compound & symmetry & theory & result \\
\hline
KRaBP$_2$O$_8$ & Cc, No. 9 & r2SCAN meta-GGA & V$_{zz}$ at the K nucleus 1.52 ×10²¹ V/m²; EFG asymmetry (K) 0.72; K NQCC (absolute value) 2.22 MHz; max. NQR freq. (K) 1.20 MHz; V$_{zz}$ at the Ra nucleus 24.1 ×10²¹ V/m²; EFG asymmetry (Ra) 0.57 \\
TiNbPdCu & P4mm, No. 99 & r2SCAN meta-GGA & V$_{zz}$ at the Ti nucleus 1.41 ×10²¹ V/m²; EFG asymmetry (Ti) 0.00; Ti NQCC (absolute value) 8.39 MHz; max. NQR freq. (Ti) 1.80 MHz; V$_{zz}$ at the Nb nucleus 2.94 ×10²¹ V/m²; EFG asymmetry (Nb) 0.00 \\
ScPd$_2$In$_2$ & P$\bar{3}$m1, No. 164 & r2SCAN meta-GGA & V$_{zz}$ at the Sc nucleus 6.83 ×10²¹ V/m²; EFG asymmetry (Sc) 0.00; Sc NQCC (absolute value) 36.3 MHz; max. NQR freq. (Sc) 7.78 MHz; V$_{zz}$ at the Pd nucleus -2.51 ×10²¹ V/m²; EFG asymmetry (Pd) 0.00 \\
CsReO$_2$Cl$_4$ & P2$_1$/c, No. 14 & r2SCAN meta-GGA & V$_{zz}$ at the Cs nucleus 3.46 ×10²¹ V/m²; EFG asymmetry (Cs) 0.84; Cs NQCC (absolute value) 0.287 MHz; max. NQR freq. (Cs) 0.057 MHz; V$_{zz}$ at the Re nucleus 27.8 ×10²¹ V/m²; EFG asymmetry (Re) 0.81 \\